Calculated properties

## gas-phase formation of Re(NH₂NH)F₅ and HF from ReF₆ and N₂H₄ by protonolysis
transition-state theory with Eckart tunneling on ωB97M-V//ωB97X-D3(BJ) results
remark: this method missed its lab check on rates; strong spin-orbit coupling is left out
log10 rate constant (cm3 molecule-1 s-1, 100 °C, high-P limit): -17.3
log10 rate constant (cm3 molecule-1 s-1, 200 °C, high-P limit): -16.9
log10 rate constant (cm3 molecule-1 s-1, 300 °C, high-P limit): -16.6
log10 rate constant (cm3 molecule-1 s-1, 400 °C, high-P limit): -16.3

## low-cristobalite SiO₂ (101) facet terminated by single silanols at 4.9/nm², C atom (bonded to 3 H and C; one of 9 alike) of intact adsorbed Ga(tBu)3, adsorbate coverage of 0.61 per nm²
r²SCAN ΔSCF on r²SCAN+rVV10 geometries results
remark: not checked against measurements
core-level C 1s binding-energy shift (relative to C bonded to 3 H and C in gaseous Ga(tBu)3, a mean over 9 such atoms): -0.66 eV
initial-state part of the C 1s shift (relative to C bonded to 3 H and C in gaseous Ga(tBu)3, a mean over 9 such atoms): -0.09 eV
final-state (screening) part of the C 1s shift (relative to C bonded to 3 H and C in gaseous Ga(tBu)3, a mean over 9 such atoms): -0.57 eV

## bare monoclinic HfO₂(-111) slab, one impact of a neutral 25 eV Xe atom, perpendicular incidence, aimed 0.1 Å off the highest Hf atom, path 1.69 Å from O (at the top) and 0.10 Å from Hf (0.9 Å below the top), substrate at 0 K
r²SCAN molecular dynamics results
remark: not checked against measurements; the total energy wasn't well conserved; one trajectory, not a mean
final translational energy E_f of scattered Xe: 2.53 eV
percentage of initial kinetic energy retained by the reflected xenon: 10.1 %

## AlN in the flat-layer P6_3/mmc-type hexagonal structure (planarity imposed), with Zn on 16.7% and Hf on 16.7% of cation sites, in-plane lattice fixed to that of wurtzite (0001) at -3% biaxial strain, one Al₃₂Zn₈Hf₈N₄₈ special quasirandom structure
DFT-LDA results
remark: not checked against measurements
energy referenced to the wurtzite film: 503.3 meV per formula unit

## pristine GaN (10-10) facet, C atom (bonded to H, O and 2 C) of intact adsorbed iPrOH, adsorbate coverage of 1.01 per nm²
HSE06 ΔSCF on r²SCAN+rVV10 geometries results
remark: its lab check passed, but had no case like this; at best metastable, as a reacted form is lower
EB(C 1s) (adsorbate-free surface E_vac = 0, calibrated to one experimental line): 291.81 eV

## beta-trisilicon tetranitride, nearest-neighbor B_Si–Mg_Si pair, q = 0, S = 1/2, approximately C1 symmetry
DD-PBE0 on HSE06 geometries results
net spin magnetization summed over all B sites: 0.00 electrons
net spin magnetization summed over all Mg sites: 0.00 electrons
net spin magnetization summed over all N sites: 0.95 electrons
net spin magnetization summed over all Si sites: 0.05 electrons

## tetragonal SrTiO3 in I4/mcm, Cr on Ti's site, charge -1, spin 3/2, about C1 symmetry, nucleus: Ti with 6 O at 1.91 to 2.02 Å, 3.88 Å from the atom with the most spin, mean of 3 alike
DD-PBE0 on HSE06 geometries results
remark: hardly checked against measurements for such a metal; some of the distortion may be the host's own; its structure isn't quite that of the measured centre
⁴⁷Ti Fermi contact term a_iso: 0.90 MHz
⁴⁷Ti anisotropic hyperfine coupling b (A∥ = a + 2b): -0.03 MHz

## the aqueous conversion of [Zr(HPO4)(OH)(H2O)4]⁺ (pentagonal bipyramidal, singlet, ligand bound by 2 phosphoryl O, protonated at phosphoryl O) to [Zr(H2PO4)(OH)2(H2O)5]⁺ (square antiprismatic, singlet, ligand bound by 1 phosphoryl O, protonated at phosphoryl O ×2), balanced by liquid water; ligand, in any protonation state: phosphate
ωB97M-V/SMD//B3LYP-D4 with 12 explicit outer waters and a learned potential's vibrations results
remark: not checked against measurements; unsure by about 10 kJ/mol
standard Gibbs free energy change at 25 °C: 13.0 kJ mol⁻¹

## a shorted capacitor of wurtzite AlN (0001) between Pt(111) electrodes, 8 cation planes thick, fcc Pt strained to fit the film, abrupt single-domain model, with 1/3 N added for each outermost cation at its top interface
TASK on r²SCAN+rVV10 geometries results
remark: not checked against measurements; an electrode reconstructed
difference in average electron barrier height of the two interfaces (polarization up minus down): 0.20 eV

## β-gallium sesquioxide in C2/m, No. 12, nearest-neighbor S_O–v_Ga pair, 4 O around the Ga site (mean 1.84 Å) and 3 Ga around the O site (mean 1.87 Å), M = 0 μ_B for charge +3, 1 μ_B for charge +2
HISS results
remark: it has rearranged away from the named sites; the same atoms are lower as another defect; one charge is never the lowest (negative U); the host also self-traps holes; such values missed their lab check
vertical emission energy for radiative hole capture at charge state +2: 2.38 eV

## GaN (P63mc) with Sn on 2.78% of the N sites (1.2×10²¹ cm⁻³), periodic array of neutral dopants, at the undoped r2SCAN lattice, no spin-orbit coupling
HSE06 on r²SCAN geometries results
remark: not checked against measurements
calculated mean energy of the lowest majority-spin Sn p level in the gap (above the valence band edge): 1.09 eV
calculated bottom of the lowest majority-spin Sn p level in the gap (above the valence band edge): 1.09 eV
calculated top of the lowest majority-spin Sn p level in the gap (above the valence band edge): 1.09 eV
filling of the lowest majority-spin Sn p level in the gap: 100 %
share on Sn of the lowest majority-spin Sn p level in the gap: 38 %

## aluminium nitride, nearest-neighbor B_Al–Sc_Al pair, charge +1, spin 1/2, about Cs symmetry, nucleus: N with 1 B at 1.48 Å, 2 Al at 1.93 Å and 1 Sc at 2.12 Å, 3.25 Å from the atom with the most spin
HSE06 hybrid DFT results
isotropic hyperfine parameter A_iso of ¹⁴N: 1.47 MHz
¹⁴N dipolar HFCC A_dip (A∥ = A_iso + 2A_dip): 1.31 MHz
quadrupolar coupling constant CQ for nitrogen-14: 1.05 MHz
electric field gradient asymmetry parameter: 0.20
spin density integrated over the atom's Voronoi cell: 0.022 electrons
integrated s spin density inside the atomic PAW sphere: 0.001 electrons

## magnesium monoxide, Os_Mg, net spin moment: 1 μB for charge +1, 0 μB for charge 0
r2SCAN meta-GGA results
remark: such energies were too low in their lab check
Eem for electron capture at q = +1 (vertical, if radiative): 1.70 eV
vertical optical transition energy for electron ionization at q = 0: 3.99 eV
vertical emission energy for radiative hole capture at charge state 0: 1.70 eV
E_opt (vertical), hole photoionization to the valence band from charge +1: 3.99 eV

## reaction NiCp(NO)* + H* → Ni(NO)* + CpH* on Ni/Si-terminated NiSi(111) precovered with 2.6 H per nm², simulation cell of 1.16 nm² in the surface plane
harmonic transition-state theory on r²SCAN+rVV10//rev-vdW-DF2 results
remark: the same calculation in rev-vdW-DF2 missed its lab check on clean surfaces' barriers; the layer rearranges into a higher form than its reference, and a lower one may exist; a lower path, on which other bonds change too, may exist; only an estimate, as no saddle converged; may be too fast, as any rise to the separated fragments isn't counted; further bonds break past the saddle
lg(kf/s⁻¹) at 200 °C, site-normalised, unit coverages: -8.1
lg(kf/s⁻¹) at 300 °C, site-normalised, unit coverages: -4.2
lg(kf/s⁻¹) at 400 °C, site-normalised, unit coverages: -1.5

## aqueous cleavage of the Si-Si bond of SiF3-SiH2PH2 (a cluster model of phosphorus-doped silicon) by HF, 1 M etchant, 3 more waters treated explicitly, associative channel
PBE0-D3(BJ)/SMD//B3LYP-D4 results
remark: this method missed its lab check
Gibbs free energy of the reactant complex relative to the separated reactants at 25 °C: 32.2 kJ mol⁻¹
Gibbs energy of the first transition state relative to the separated reactants (Si-F forms, Si-O forms and H transfer, 25 °C): 57.5 kJ/mol
Gibbs free energy of the intermediate (adduct) relative to the separated reactants at 25 °C: 42.1 kJ mol⁻¹
ΔG‡ measured from the separated reactants at 25 °C (TS2: Si–Si scission and H transfer): 111.3 kJ mol⁻¹
ΔG of the product complex vs. separated reactants (25 °C): -81.0 kJ mol⁻¹

## one Se atom on free-standing monolayer h-BN with a Stone–Wales defect, the two faces of the relaxed defect are inequivalent, one labelled upper
transition-state theory on r²SCAN+rVV10 results
remark: not checked against measurements; bonds of the sheet break open; new bonds form within the sheet; a lower site may be missing; the atom heals the defect; the atom probably desorbs more easily than it passes; rough, by a factor of ten or more; no tunnelling
log₁₀ of the TST rate in s⁻¹ for crossing the sheet, starting where a guest arriving from above lands, 25 °C: -44.7
log10 of the prefactor for crossing the barrier through the sheet in s⁻¹ (from where it lands from above, 25 °C): 11.9
log₁₀ of the TST rate in s⁻¹ for crossing the sheet, starting where a guest arriving from above lands, 400 °C: -13.1
log10 of the prefactor for crossing the barrier through the sheet in s⁻¹ (from where it lands from above, 400 °C): 12.0

## hydroxylated α-Al2O3(0001), with 15.3 bridging OH per nm², band of the antisymmetric Mo-F stretch of F bonded to Mo (mixed with the Mo-O stretch of OH bonded to Mo; the higher in wavenumber of 2 such; one mode per cell) at the reacting site after the step O-MoF5* + H2O → O-MoF4(OH)* + HF (earlier: MoF6 binds at O-H and loses F as HF), 1.4 nm² cell
r²SCAN+rVV10 results
remark: such values missed their lab check in r2SCAN+rVV10; the product may have lower forms; less sure, as it couples to atoms that were held
ν̃_harm: 670 cm⁻¹
harmonic frequency ω of the deuterated analog (D for H): 660 cm⁻¹

## O vacancy with Mg in place of Hf beside it near the interface of amorphous HfO2 on amorphous SiO2, at a depth of 1.2 Å in amorphous HfO₂ from interface 1
HSE06 hybrid DFT results
remark: one site in one model
spin-only total magnetic moment of the supercell, charge state -2: 0.00 μ_B

## hexagonal La2O3 in P-3m1, Si on La's site next to Sr on La's site, charge +1, spin 1/2, about C1 symmetry
HSE06 hybrid DFT results
remark: a lower, rearranged state exists
net spin magnetization summed over all La sites: 0.00 electrons
net spin magnetization summed over all O sites: 1.00 electrons
net spin magnetization summed over all Si sites: 0.00 electrons
net spin magnetization summed over all Sr sites: 0.00 electrons

## decomposition of chemisorbed or physisorbed SiH₃N(CH₃)₂ to surface-bound SiH₂N(CH₃)₂ and H on Co/Si-terminated CoSi₂(110)
harmonic transition-state theory on r²SCAN+rVV10//rev-vdW-DF2 results
remark: the same calculation in rev-vdW-DF2 missed its lab check on barriers; an adsorbed state has a lower form, perhaps behind a barrier; it probably has a faster way to split; DFT didn't follow the whole path
log₁₀ of the forward rate constant kf (s⁻¹) at 200 °C: 10.2
log₁₀ of the forward rate constant kf (s⁻¹) at 300 °C: 10.5
log₁₀ of the forward rate constant kf (s⁻¹) at 400 °C: 10.8

## Pca2_1 ZrO₂ (100) slab in vacuum (6 cation layers), polar c axis, coverage of 1 H₂O per 26 Å² on each face
r²SCAN on r²SCAN+rVV10 geometries results
remark: the same calculation in r2SCAN+rVV10 missed its lab check; the bare film is only metastable
ΔE per adsorbed H₂O with respect to the clean film (negative when adsorption is favored): -1.810 eV

## the gas-phase ligand exchange Co(acac)2 + SiCl4 → Co(acac)Cl + SiCl3OC(CH3)(CHC(CH3)(O)), acac: acetylacetonate
ωB97M-V//ωB97X-D3(BJ) results
remark: not checked against measurements
reaction enthalpy ΔHr (298 K): 52.9 kJ mol⁻¹
reaction Gibbs energy ΔrG at 100 °C and 1 bar: 43.1 kJ mol⁻¹
reaction Gibbs energy ΔrG at 200 °C and 1 bar: 40.7 kJ mol⁻¹
reaction Gibbs energy ΔrG at 300 °C and 1 bar: 38.4 kJ mol⁻¹
reaction Gibbs energy ΔrG at 400 °C and 1 bar: 36.1 kJ mol⁻¹

## tetragonal PbTiO₃(001) thin film (space group P4mm) with chromium (001) top and bottom electrodes shorted together, 16 cation planes thick, ending in TiO2 below and PbO above, bcc Cr strained to fit the film, abrupt single-domain model
PBEsol on r²SCAN+rVV10 geometries results
remark: not checked against measurements; an energy is sensitive to spin
energy of the up-polarized state relative to the down-polarized state: 0.85 J/m2

## subsurface interstitial O under the stepped Rh(211) surface, 1.4 O atoms/nm², most stable site up to 2.15 Å deep
rev-vdW-DF2 results
O vib. freq. (fixed host, min. of 3 modes): 301 cm⁻¹
middle of three vibrational eigenfrequencies with only the O atom free to move: 341 cm⁻¹
wavenumber ν̃ of the highest of three localised oxygen vibrations in a static lattice: 610 cm⁻¹